DFT results

Calculations on InGa<sub>2</sub>AlSb<sub>4</sub> [#82] with r2SCAN+SOC yield an energy of formation of -0.24 eV/atom.